Simulation summary

Task: estimate the PBE0-D3(BJ) on r2SCAN+rVV10 geometries result for one H2O molecule in HfSiO$_4$ in the amorphous state (closest guest–host pair H···O at 1.60 Å, in one cell's bottleneck, bounded by a ring of 2 Hf, 5 Si and 7 O and centred 1.46 Å from the nearest atom of the glass without the guest) (remark: not checked against measurements; a learned potential made the glass; for the intact gas, which may also react with the glass; a lower path may be missing).
Answer: barrier to permeation (highest point of the easiest path through the glass, relative to the free gas) 0.71 eV and barrier to diffusion (highest point of the easiest path through the glass, relative to the lowest site) 1.97 eV

Task: estimate the transition-state theory on r2SCAN+rVV10 result for the reaction [C6H7N]* + MoO2Cl2 → [C6H7N]·MoO2Cl2 at a full inhibitor layer of aniline (bound by aniline → aniline*; 0.9 per nm²) on amorphous Al$_2$O$_3$ with a surface F density of 7.2 nm⁻² (1.11 nm² periodic slab, gas held at 10 Pa) (remark: not checked against measurements; one patch of a glass that a learned potential made; the slab has a lower form; with estimated vibrations).
Answer: log10 of the net rate per site in s⁻¹, ignoring competing reactions (250 °C) -8.3, log10 of the net rate per site in s⁻¹, ignoring competing reactions (400 °C) -5.4 and log10 of the net rate per site in s⁻¹, ignoring competing reactions (550 °C) -3.7

Q: What does optB88-vdW//rev-vdW-DF2 give for the elementary step Ru(C2H5)F4* + * → RuF4* + C2H5* on Ru(0001) (remark: this method puts whole depositions too far uphill)?
A: The reaction energy (each species adsorbed separately) is -0.12 eV.

Task: estimate the DFT (r2SCAN) result for yttrium-doped Al$_{0.75}$Sc$_{0.25}$N, hexagonal BN-like polymorph with planarity enforced, 16.7% cation-site doping (-3% biaxial strain relative to the wurtzite phase's (0001) plane, one Al$_{28}$Sc$_{12}$Y$_8$N$_{48}$ SQS cell) (remark: the same calculation in HSE06 missed its lab check).
Answer: theoretical band gap (counting any defect levels) 1.97 eV